{"compound": "HfVSe4", "space_group": "Cmmm", "system": "+2% uniaxial strain along [100]", "method": "PBEsol", "net magnetic moment μ [μ_B/atom]": 0.17}
{"compound": "CaTaO₃", "space_group": "Pm3̄m, no. 221", "system": "uniaxial strain ε = -1.5% along [110]", "method": "PBE", "calculated band gap [eV]": 0.00}